First-principles data

DFT-HSE06 run on SrAgAsO4 (space group Cmcm, no. 63) finished: net magnetic moment μ = 0.0 Bohr magnetons per atom
DFT-r2SCAN run on BaBi3 (space group C2/m) finished: calculated density = 8.27 g/cm^3, decomposition energy ΔE_d (compound minus competing phases) = 18 meV/atom, cohesive energy E_c = 2.80 eV atom⁻¹, D(E_F) = 0.21 per eV per atom
DFT-r2SCAN run on Mg2Ge3O8 (space group C2/m) finished: bulk modulus B_0 = 162 GPa
r²SCAN+rVV10 run on Sc3GeTe2 (space group Fddd) finished: elongation of the equilibrium crystal habit = 1.01, degree of flatness of the equilibrium particle shape = 1.01, fractional area of the dominant set of symmetry-equivalent faces on the Wulff polyhedron = 66 %, weighted surface energy of the Wulff shape = 0.729 J/m², formation energy at a particle size of 5 nm = -1.123 eV atom⁻¹, sphericity of the equilibrium crystal shape = 0.81
DFT-HSE06 run on RbCuO (space group I4/mmm) finished: calculated bandgap = 2.7 eV
DFT-HSE06 run on Rb3Ta(O2)4 (space group I-42m, no. 121) finished: calculated smallest direct band-gap energy E_g,dir = 5.65 eV
r²SCAN, against HSE06's band edges run on Ag2Ga2SeS3 (space group C2, no. 5), vanadium on the Ga site finished: E_C − E_D = 1.41 eV, deepest defect level measured from the nearest band edge = 0.62 eV, photon energy ħω_max at the maximum of the defect emission band = 1.20 eV, classical capture barrier = 1.79 eV
DFT-HSE06 run on Li2MgCdAs2 (space group P-4m2, no. 115) finished: net magnetic moment μ = 0.0 Bohr magnetons per atom
DFT-r2SCAN run on Mg2HgTe3 (space group Cc, no. 9) (remark: no self-trapped carrier was found) finished: hole self-trapping energy = 0.00 eV
r²SCANh run on SnGeTe2 (space group Pm) finished: net magnetic moment μ = 0.0 Bohr magnetons per atom
RPBE run on Ca2Pd2Sb (space group Fdd2, no. 43), slab: large (remark: −1.53 eV and −1.84 eV on other faces) finished: OH adsorption energy using the revised PBE functional of Hammer, Hansen and Nørskov = -2.20 eV
DFT-HSE06 run on BaCdAl4O8 (space group P-31m) finished: V/N = 13 Å3/atom
DFT-r2SCAN run on Zr3Pd4 (space group R-3, no. 148) finished: calculated bandgap = 0.0 eV
DFT-HSE06 run on tetradymite (Bi14Te13S8) finished: calculated smallest direct band-gap energy E_g,dir = 0.88 eV, calculated E_gap with SO coupling = 0.00 eV
DFT-r2SCAN run on Tl3LaO6 (space group Ia-3, no. 206) finished: calculated density = 8.89 g/cm^3, decomposition energy ΔE_d (compound minus competing phases) = 80 meV/atom, cohesive energy E_c = 4.17 eV atom⁻¹
DFT-r2SCAN run on Tl4Mo5O17 (space group P-1, no. 2) finished: net magnetic moment μ = 0.0 Bohr magnetons per atom
the study of a defect (r²SCAN, against HSE06's band edges) run on Cd5ZnO6 (space group C2/m, no. 12), Si interstitial (Si_i) finished: E_form (mid-gap Fermi level, growth conditions favoring the defect) = -1.82 eV, formation energy of the interstitial with the Fermi level at midgap, referenced to the pure element = -6.28 eV
a search for hops corrected in HSE06 (with a learned potential, which alone relaxed some or all structures) run on Ca3Y2Si3O12 (space group Ia-3d, no. 230) finished: HSE06 migration barrier of interstitial Cu along the lowest-energy path = 0.313 eV
DFT-r2SCAN run on Sr2InRuO6 (111) (space group P21/c, no. 14) finished: ionization potential (IP) = 5.8 eV
r²SCAN+rVV10 run on Ti3GeO8 (space group C222), (101) surface finished: electron affinity E_ea calculated with a semilocal XC functional = 4.78 eV, IE (semilocal DFT) = 7.56 eV
DFT-r2SCAN run on Sr2Ir3O8 (space group R-3m, no. 166), neutral O-site vacancy (V_O) finished: change in net magnetic moment per vacancy = -0.06 μB
r²SCAN+rVV10 run on HgSn3SbP (100) (space group P21/m, no. 11) finished: surface energy γ = 0.5 J/m²
r²SCAN+rVV10 run on Na2Ti2Sb2O (space group I4/mmm) finished: {001} Wulff area fraction = 50.5 %
DFT-r2SCAN run on BiCo2O6 (space group P-31m, no. 162) finished: elongation of the equilibrium crystal habit = 1, degree of flatness of the equilibrium particle shape = 1.52, weighted surface energy of the Wulff shape = 0.87 J/m², formation energy at a particle size of 5 nm = -1.023 eV atom⁻¹, sphericity of the equilibrium crystal shape = 0.91, {0001} Wulff area fraction = 18.1 %
HSE06 with spin-orbit coupling where it matters, at 300 K run on Zn8Te7S (space group F-43m) finished: valence-band DOS effective mass m_d* from HSE06 = 0.74 m0
DFT-HSE06 run on Sr2Ca2P3 (space group C2/m) finished: calculated smallest direct band-gap energy E_g,dir = 1.63 eV
DFT-HSE06 run on Cu2CdSnTe3S (space group Cm) finished: calculated smallest direct band-gap energy E_g,dir = 0.73 eV, calculated E_gap with SO coupling = 0.58 eV
DFT-r2SCAN run on Mn3Co4Ga (space group I4/mmm, no. 139) finished: γ (most stable face and termination) = 0.96 J/m², Φ (lowest-energy face, lowest-energy termination) = 3.79 eV
r²SCAN+rVV10 run on CuMg2GaS4 (space group Pmn21, no. 31) finished: weighted surface energy of the Wulff shape = 0.713 J/m²
DFT-r2SCAN run on BaZnPF (102) (space group P4/nmm, no. 129) finished: ionization potential (IP) = 3.5 eV
r²SCAN+rVV10 run on Cu2CdGeTeSe3 (001) (space group Cm, no. 8) finished: surface energy γ = 0.4 J/m²
r²SCAN+rVV10 run on MgPdZn2 (space group I4/mmm, no. 139) finished: shear modulus = 45 GPa, E = 120 GPa